Calculations on intermetallic RuCu3Zn4 (P4/mmm, no. 123) with r2SCAN yield a cell length a of 3.928 Å and a lattice constant c of 6.581 Å.
Calculations on the (110) surface of MgCd4O5 (I4/mmm) (9.3 Å film) with HSE06 yield a valence band maximum below the vacuum level of 5.26 eV.
Calculations on a (110) thin film of intermetallic CaY2Ru (about 10 Å thick (on the ordered crystal's own axes), with Ba for the outermost Ca) with HSE06 yield a computed electronic band gap of 0.00 eV.
With HSEsol, we obtain for a (001) slab of tin mercury sulfide (SnHgS2) (P-1, no. 2) (9.2 Å film) a CBM depth below vacuum of 5.76 eV.
With HSE06, we obtain for neutral interstitial gallium (Ga_{i}) in ordered In0.6Ga0.4Sb (Cm, no. 8) (30-atom cell, from the pure elements) (remark: doubtful: it includes the strain energy of another functional's geometry) an E_form of 1.78 eV.
With r2SCAN, we obtain for zirconium sulfide (Zr5S8) (C2/m, no. 12) an electronic DOS in a window of about ±0.4 eV centered on the Fermi energy of 0.400 states/eV per atom.
Calculations on La4Se3SO4 (Cm, no. 8) with SevenNet-l3i5 (machine-learned potential) yield an aggregate shear-wave velocity VS of 2.337 km/s and a Debye characteristic temperature from elastic data of 283.7 K.
Calculations on intermetallic Mo5Ir4Rh (P4/mmm, no. 123) with PET-OMAD-S (machine-learned potential) (remark: without LO-TO splitting) yield a highest optical phonon frequency at Γ of 247 cm^-1.
Calculations on Pb substituting for Ta in Ta2VO6 (P42/mnm) (1 in 8) with mBEEF (remark: not the ground state; doubtful: it includes the strain energy of another functional's geometry) yield a substitution energy E_sub of 5.83 eV.
Calculations on tantalum tungsten nitride (Ta3W2N5) (Amm2, no. 38) with r2SCAN yield a cell length a of 2.877 Å, a b of 2.909 Å and a lattice constant c of 25.14 Å.
Calculations on a (101) slab of LaIrSbO (P4/nmm, no. 129) (7.6 Å film) with r2SCAN yield a computed electronic band gap of 0.00 eV.
With PBEsol, we obtain for ordered PbTe0.5Se0.5 (Pmma, no. 51) a calculated density of 8.198 g cm⁻³, a mean nearest-neighbor separation of 3.161 Å, an average bond length from Te to its 6 closest atoms of 3.161 Å and an average bond length from Se to its 6 closest atoms of 3.161 Å.